DFT results

| compound | case | functional | remark | result |
|---|---|---|---|---|
| bare monoclinic HfO2(001) | O atom (bonded to C and Si, and to Hf of the surface) of intact adsorbed Si(OEt)4, coverage 0.95 per nm² | PBEsol ΔSCF on r²SCAN+rVV10 geometries | its lab check passed, but had no case like this; the surface is metastable, as it has a lower form; partly dissociated, with a bond stretched by over 18%; at best metastable, as a reacted form is lower | core-level O 1s binding energy (from the vacuum level of the adsorbate-free surface, calibrated to one measured line) 538.05 eV; core-level O 1s binding-energy shift (relative to the substrate's own line) 1.87 eV |
| silanol-terminated SiO2 (α-cristobalite, (101) face) with 4.9 single ≡Si–OH sites per nm² | O atom (in C3H9O5Si; bonded to C and Si; accepting an H bond from O; one of 2 alike) of the adsorbed product of the step O-SiMe(OMe)2* + O3 → O-Si(OMe)2(OOOMe)* (earlier: SiMe(OMe)3 binds at O-H and loses OMe as MeOH), coverage 0.61 × 10¹⁴ cm⁻² | PBEsol ΔSCF on r²SCAN+rVV10 geometries | its lab check passed, but had no case like this; the product may have lower forms | core-level O 1s binding energy (from the vacuum level of the adsorbate-free surface, calibrated to one measured line) 538.61 eV; core-level O 1s binding-energy shift (relative to the substrate's own line) 0.67 eV |
| hydroxylated α-Al2O3(1-102) substrate with 4.1 × 10¹⁴ terminal and 4.1 × 10¹⁴ bridging OH groups per cm² | O atom (in C5H7O2; bonded to C, and to Al of the surface; accepting an H bond from O; O-C 1.28 Å, O-surface Al 1.99 Å) of reacted acetylacetone (enol) (split into C5H7O2 (on Al) and H (on O)), coverage 0.82 × 10¹⁴ cm⁻² | r²SCAN ΔSCF on r²SCAN+rVV10 geometries | other products may be lower | core-level O 1s binding energy (from the vacuum level of the adsorbate-free surface, calibrated to one measured line) 537.31 eV; core-level O 1s binding-energy shift (relative to the substrate's own line) 1.49 eV; initial-state part of the O 1s shift (relative to the substrate's own line) 1.65 eV; final-state (screening) part of the O 1s shift (relative to the substrate's own line) -0.16 eV |
| hydroxylated m-ZrO2(-111) slab with 4.5 bridge-bonded OH per nm² of surface | O atom (bonded to C and Hf, and to Zr of the surface) of intact adsorbed Hf(MeCp)2Me(OMe), coverage 0.75 × 10¹⁴ cm⁻² | HSE06 ΔSCF on r²SCAN+rVV10 geometries | its lab check passed, but had no case like this | core-level O 1s binding energy (from the vacuum level of the adsorbate-free surface, calibrated to one measured line) 535.75 eV; core-level O 1s binding-energy shift (relative to the substrate's own line) 1.12 eV |
| (0001) face of hexagonal-phase La2O3 after hydroxylation, with OH at an areal density of 10.0 nm⁻² | O atom (in CH4AlO; bonded to H and Al, and to La of the surface; accepting 2 H bonds from O) of the adsorbed product of the step O-AlMe2* + H2O → O-AlMe(OH)* + CH4 (earlier: AlMe3 monomer binds at O-H and loses Me as CH4), coverage 0.83 × 10¹⁴ cm⁻² | PBEsol ΔSCF on r²SCAN+rVV10 geometries | its lab check passed, but had no case like this; one of several forms of this termination; the surface is metastable, as it has a lower form; the product may have lower forms; a little less sure, as it converged slowly | core-level O 1s binding energy (from the vacuum level of the adsorbate-free surface, calibrated to one measured line) 535.91 eV |
| hydroxylated wurtzite ZnO(10-10), with 3.0 terminal OH, 3.0 bridging OH and 3.0 H2O per nm² | surface O atom (bonded to H and Zn, and to Ga of the adsorbate; accepting an H bond from O; 0.1 Å above the adsorbate-free surface's top heavy atom) beside the adsorbed product of the step O-H* + GaMe3 → O-GaMe2* + CH4, coverage 0.75 per nm² | r²SCAN ΔSCF on r²SCAN+rVV10 geometries | its lab check passed, but had no case like this; the product may have lower forms | core-level O 1s binding energy (from the vacuum level of the adsorbate-free surface, calibrated to one measured line) 536.83 eV; core-level O 1s binding-energy shift (relative to the substrate's own line) 1.88 eV; initial-state part of the O 1s shift (relative to the substrate's own line) 0.60 eV; final-state (screening) part of the O 1s shift (relative to the substrate's own line) 1.28 eV |
| pristine (110) facet of rutile-type TiO2 | surface O atom (bonded to 2 Ti, and to Zn of the adsorbate; level with the adsorbate-free surface's top heavy atom; one of 2 alike) beside the adsorbed product of the step ZnEt2 → ZnEt* + Et*, coverage 0.87 × 10¹⁴ cm⁻² | r²SCAN ΔSCF on r²SCAN+rVV10 geometries | its lab check passed, but had no case like this; the product may have lower forms | core-level O 1s binding energy (from the vacuum level of the adsorbate-free surface, calibrated to one measured line) 535.59 eV; core-level O 1s binding-energy shift (relative to the substrate's own line) -0.47 eV; initial-state part of the O 1s shift (relative to the substrate's own line) -0.50 eV; final-state (screening) part of the O 1s shift (relative to the substrate's own line) 0.03 eV |